Simulation summary

At the DFT-PBEsol level, ordered Na1.5Li0.5SO4 (No. 5) shows a formation energy of -1.89 eV per atom.